r²SCAN run on InPaF6 (space group Cmme, orthorhombic) finished: magnetic moment = 0.00 μ_B/atom
r²SCAN+rVV10 run on Li3Y2As2P (space group P-3m1) finished: formation energy from the elements = -1.21 eV atom⁻¹
the learned potential PET-OMATPES, at its own relaxed structure and not DFT's run on NiGaAs (space group P4/nmm, tetragonal) finished: V0 (MLIP-relaxed structure) = 15.07 Å3/atom, formation energy from a machine learning potential at its own optimized geometries = -0.143 eV atom⁻¹, MLIP energy above competing phases (MLIP-relaxed structures) = 237 meV per atom
r²SCAN+U+rVV10 run on Fe2MoI6 (space group P-1, triclinic) finished: largest atomic magnetic moment = 3.61 μ_B, saturation magnetization = 0.00 T, energy change from FM to the most stable non-FM ordering = -11.9 meV per magnetic atom
r²SCAN+rVV10 run on LiB (space group P6_3/mmc, hexagonal) finished: formation energy from the elements = -0.20 eV atom⁻¹
HSE06 run on LuTaO4 (space group P21) finished: calculated bandgap = 5.27 eV
DD-RSH-CAM with spin-orbit coupling run on Sr3SnSe4 (space group Cmc2_1, orthorhombic) finished: calculated bandgap = 1.29 eV
r²SCAN run on LaGdO3 (space group Pnma, orthorhombic) finished: magnetic moment = 0.00 μ_B/atom